Computed values

At the GGA-PBEsol level, CdZrNi2In (Cmmm) (remark: doubtful: the average over energy may be far from the value at the Fermi level itself, and can even change the other way) shows an average DOS within approximately ±0.4 eV of the Fermi level of 0.610 states/eV per atom.
At the LAK level, O_N (next to 3 Hf and 3 Ti) in HfTiVN₃ (P3m1, trigonal) (8.33% O) shows an average DOS within approximately ±0.4 eV of the Fermi level of 0.481 states/eV per atom.
According to MACE-MPA-0 (machine-learned potential), Ti₄TaMo₂Al₉ (Pmmm, orthorhombic) has a compression modulus of 158 GPa.
According to r²SCAN, the (112̄0) AlBN₂ surface (P3m1, trigonal) (5.7 Å film) has a theoretical minimum direct band gap of 2.860 eV.
At the GGA-PBEsol level, the (110) Al₃Sb₂P surface (Cmc2₁, orthorhombic) (12.5 Å film) shows a γ_surf of 0.67 J/m2.
According to rev-vdW-DF2, TaNb₃S₄Se₄ (P3m1, trigonal) (remark: doubtful) has an average DOS within approximately ±0.4 eV of the Fermi level of 0.691 states/eV per atom.
At the r2SCAN+rVV10 level, V_O⁰ (next to 2 Ta) in Ba₂FeTaO₆ (P4/mmm, tetragonal) (30-atom cell) (remark: not the ground state) shows an average DOS within approximately ±0.4 eV of the Fermi level of 0.150 states/eV per atom, a spin polarisation in the vicinity of the Fermi level of -51.48 %, a total magnetic moment per cell of 12.01 μB and a maximum local spin moment of 3.773 μB.
According to GGA-PBEsol, BaSrTi₂O₆ (Cm, monoclinic) has a lattice constant a of 5.588 Å, a b of 5.578 Å and a unit-cell parameter c of 7.883 Å.
At the PET-OMat-S (machine-learned potential) level, a neutral Ge vacancy (next to 2 Ge, 1 Mo, 3 Si and 4 W) in W2Mo2Ge3Si5 (Pm) (24-atom cell, from the pure elements) shows an E_f of 1.41 eV.
At the GGA-PBEsol level, the (100) FeCoNi surface (I4mm, tetragonal) (4.9 Å film) shows a work function φ of 4.55 eV.
At the TPSS level, δ-TiH₂ shows an average DOS within approximately ±0.4 eV of the Fermi level of 0.467 states/eV per atom.
At the r²SCAN level, the (100) ZrNiGe₂ surface (Pmn2₁, orthorhombic) (5.9 Å film) shows an average DOS within approximately ±0.2 eV of the Fermi level of 0.522 states/eV per atom.
At the LDA level, the (100) surface of RuCuAl4 (I422) (6.0 Å film) shows an average DOS within approximately ±0.2 eV of the Fermi level of 0.681 states/eV per atom.
According to GGA-PBE, Ti_Hf (next to 6 N) in Hf₃TaC₂N₂ (R3̄m, rhombohedral) (1 in 12) has a substitution energy of 0.23 eV.
According to MACE-MPA-0 (machine-learned potential), C_N (site 3 of 4) in Ga₃AlN₄ (P3m1, trigonal) (1 in 16) has a substitution energy of 2.61 eV.
Experiment gives bulk Te (P3121) a band gap of 0.33 eV (0 K). According to GGA-PBE, the (0001) trigonal Te surface (17.9 Å film) has a theoretical band gap of 0.00 eV.